Calculated properties

Within GW (G₀W₀@HSE06), tetragonal rutile tin dioxide is found to have a theoretical energy gap of 3.55 eV. In the lab, it shows a band gap of 3.6 eV (bulk).